DFT results

r²SCAN+SOC run on SbTe5 [P2/m, monoclinic], tin dopant on an antimony site, 1 in 4 (remark: doubtful: it includes the strain energy of another functional's geometry) finished: substitution energy = -0.30 eV
r²SCAN run on L12 TaIr3 [Pm-3m], Fe substituting for Ir, 1 in 24 finished: a-axis lattice constant = 3.889 Å, average distance from the dopant site to its 12 nearest neighbors = 2.721 Å, ΔV_atom/V_atom = -0.704 %